| Crystal | Symmetry | Case | Method | Remark | Result |
|---|---|---|---|---|---|
| trigonal scandium lutetium oxide (ScLuO$_3$) | P-3m1, trigonal | - | DFT-PBEsol | - | mean electron effective mass 1.13 electron masses |
| rhombohedral ordered SnTe$_{0.75}$Se$_{0.25}$ | R3m, rhombohedral | - | DFT-PBEsol | - | formation energy -0.31 eV per atom |
| InGa2P3 | Imm2 | - | PET-OMat-S (machine-learned potential) | - | volume 22.6 Å³ per atom |
| K4HI3 | P4/mmm | on the lattice of K4HBr3 | SevenNet-0 (machine-learned potential) | - | shear modulus (Hill average) 9.56 GPa; Young's modulus (Hill average) 25.43 GPa; elastic constant C11 40.34 GPa; elastic constant C12 29.41 GPa; elastic constant C13 7.97 GPa; elastic constant C33 53.34 GPa |
| rhombohedral ordered Sn$_{0.2}$Si$_{0.8}$C | R3m, rhombohedral | -0.8% strain applied along the [1-100] axis | PET-OMat-S (machine-learned potential) | - | volume 11.5 Å³ per atom |
| tetragonal ordered RbCaAs$_{0.5}$Sb$_{0.5}$ | P4mm, tetragonal | +1% biaxial strain parallel to (001) | DFT (LDA) | - | energy relative to the unstrained cell 0.807 meV/atom; mean in-plane stress, positive in tension 0.359 GPa |
| Mg7ZnSe8 | Cmmm | - | MACE-MPA-0 (machine-learned potential) | - | formation energy -1.14 eV per atom |
| tetragonal ordered Ge$_{0.5}$Sn$_{0.5}$O | P4mm, tetragonal | - | rev-vdW-DF2 | - | volume 16.0 Å³ per atom |
| trigonal B$_3$SbN$_2$As$_2$ | P3m1, trigonal | with the lattice vectors of B$_3$AlN$_2$As$_2$ | AM05 | - | density of states within about 0.2 eV of the Fermi level 0.213 states/eV per atom |
| rhombohedral scandium aluminum oxide (ScAlO$_3$) | R3c, rhombohedral | - | DFT-PBEsol | - | calculated band gap 4.78 eV |
| SnSi3Ge4 | I212121 | - | DFT-PBE | - | volume 23.7 Å³ per atom |
| orthorhombic strontium yttrium indium telluride (Sr$_2$YInTe$_5$) | Cmc2$_1$, orthorhombic | - | PET-OMAD-S (machine-learned potential) | without LO-TO splitting | highest zone-center phonon frequency 203 cm⁻¹ |